r2SCAN gives Zr2Ti5Co2Rh in P4/mbm a permittivity at 633 nm (ε1) of 0.22 and a permittivity at 633 nm (ε2) of 25.

r²SCAN+rVV10 gives SnSb2Te4 in R-3m an electrons per atom (filled shells, Te 5s) of 1.8, a band centre from the valence band top (filled shells, Te 5s) of -11.48 eV, an electrons per atom (filled shells, Te 5p) of 4.3 and a band centre from the valence band top (filled shells, Te 5p) of -2.98 eV.

HSE06 gives Rb2 S3 Th1 in C2/m, #12 a computed band gap of 3.83 eV.

r²SCAN+rVV10 predicts that As1 Cu3 F6 O2 in C2/m, #12 has a log moment slope with log volume of 0.01 and a hydrostatic bulk modulus of 25.4 GPa.

r2SCAN predicts that Bi2 Hf2 Ti1 in Cmc21, #36 has a states at the Fermi level of 0.65 per eV per atom.

r²SCAN+rVV10 predicts that Bi1 La2 N1 in P4/nmm, #129 has an absorption of a small sphere in water (400 to 700 nm) of 8.5 μm²/μm³ and an absorption of a small sphere in water (700 to 1350 nm) of 2.6 μm²/μm³.

r²SCAN+rVV10 gives FrZnCmTe3 in Cmcm, #63 a field gradient Vzz (Fr) of 9.53 ×10²¹ V/m², a field gradient's asymmetry (Fr) of 0.48, a field gradient Vzz (Zn) of -3.00 ×10²¹ V/m², a field gradient's asymmetry (Zn) of 0.41, a quadrupole coupling size (Zn) of 8.84 MHz and a highest NQR line (Zn) of 2.57 MHz.

r2SCAN gives Mo4 Ta3 Ti2 in P-3m1, #164 a mean Bader basin volume (Ti) of 10.3 Å³, a mean Bader basin volume (Ta) of 17.2 Å³ and a mean Bader basin volume (Mo) of 19.0 Å³.

r2SCAN gives Pd2CuZn9 in P-1 a field gradient Vzz (Pd) of -3.58 ×10²¹ V/m², a field gradient's asymmetry (Pd) of 0.57, a quadrupole coupling size (Pd) of 57.2 MHz, a highest NQR line (Pd) of 16.2 MHz, a field gradient Vzz (Cu) of -3.77 ×10²¹ V/m² and a field gradient's asymmetry (Cu) of 0.19.

r²SCAN + SOC gives Li3BO3 in P21/c a valence spin splitting of 0.00 meV, a valence spin splitting coefficient α of 0.00 eV Å, a conduction spin splitting of 0.00 meV and a conduction spin splitting coefficient α of 0.00 eV Å.

r2SCAN gives In7 La3 Pd4 in C2/m, #12 an electrons per atom (filled shells, La 5d) of 2.1, a band centre from the Fermi level (filled shells, La 5d) of -2.32 eV, an electrons per atom (filled shells, La 4f) of 0.2, a band centre from the Fermi level (filled shells, La 4f) of -1.66 eV, an electrons per atom (filled shells, Pd 4d) of 9.3 and a band centre from the Fermi level (filled shells, Pd 4d) of -3.21 eV.

r2SCAN gives RbHg2ScF8 in P-1 an energy above hull of 77 meV/atom, a cohesive energy of 3.74 eV/atom, a density of 5.62 g/cm³ and a formation energy with spin-orbit coupling of -2.672 eV/atom.

HSE06 predicts that Ba2 Ce1 O6 Sb1 in C2/m, #12 has a computed least direct gap of 3.23 eV.

r2SCAN gives K2Zn(NH2)4 in P-1 a mean electron effective mass of 0.46 electron masses.

r2SCAN predicts that Au1 Y2 Zn1 in Pm, #6 has a volume of 23.5 Å³ per atom.

r2SCAN gives GdNiAl in P-62m an absorption of a small sphere in water (400 to 700 nm) of 16 μm²/μm³ and an absorption of a small sphere in water (700 to 1350 nm) of 5.8 μm²/μm³.